* Al2Se3 in Imm2, No. 44: PBEsol (remark: doubtful) me* 0.35 m0
* MgBe3Se4 in P-43m, No. 215: HSE06 me* 0.39 m0
* MgK2SiSe4 in I-42m, No. 121: PBEsol me* 0.27 m0
* Ca4BiS2Cl in I4/mmm, No. 139: WC (remark: doubtful) me* 0.40 m0
* A-type La2O3, under +3% shear between [1-100] and [0001]: TASK (remark: doubtful) me* 1.54 m0
* high-temperature hexagonal BaAl2O4: AK13 (remark: doubtful) me* 0.58 m0
* AlAsO4 in C222_1, No. 20, -1% (001) biaxial strain: GLLB-SC me* 0.63 m0
* C14H12Br4 in P-1, No. 2, under 1.5 GPa pressure: LDA me* 0.96 m0
* CH6BF4N3 in R3m, No. 160, under 3 GPa pressure: LDA me* 1.96 m0
* SnPt3S8 in C2/m, No. 12, -1.2% (100) biaxial strain: r2SCAN+rVV10 me* 0.44 m0
* chalcopyrite ZnSiAs2 in I-42d, +3.6% uniaxial strain along [001], other dimensions held: r²SCAN me* 0.08 m0
* AgIn2AsS2 in I-4m2, No. 119: mBEEF me* 0.07 m0